DFT results

We ran r2SCAN meta-GGA on S solute at the Σ9(114)[1-10] STGB in fcc Ir (one segregated atom for every 1.25 nm² of boundary) (remark: not checked against measurements; the parted cell's thin grains changed as it relaxed) and found that its solute energy at the most stable free-surface site on either side of the fracture, relative to substitutional solution in bulk Ir (negative = segregates) is -5.21 eV.